At the r²SCAN level, Fe8Co7B2 [P4/mbm] shows an ε_misfit for the best simple lattice match to GaAs(001) without symmetry breaking of 1.6 %.
According to r²SCAN, iron cobalt boride (Fe2Co3B2) [I4_1/amd, tetragonal] has an ε_misfit for the best simple lattice match to GaAs(001) without symmetry breaking of 1.6 %.
According to r²SCAN, iron cobalt boride (Fe9Co6B2) [I4_1/amd, tetragonal] has an ε_misfit for the best simple lattice match to GaAs(001) without symmetry breaking of 0.9 %.
According to r²SCAN, Zn8TeSe7 [F-43m] has an ε_misfit for the best simple lattice match to GaAs(001) without symmetry breaking of 1.0 %.
At the r²SCAN level, intermetallic Fe11Co7Al2 [P4/mmm, tetragonal] shows an ε_misfit for the best simple lattice match to GaAs(001) without symmetry breaking of 0.2 %.